{"compound": "SrZn2Cl2F4", "space_group": "Cm, #8", "method": "AM05", "remark": "doubtful: it includes the strain energy of another functional's geometry", "ΔH_mix relative to SrZn2F6 (C2/m) and SrZn2Cl6 (C2/m) [meV/atom]": 32.59}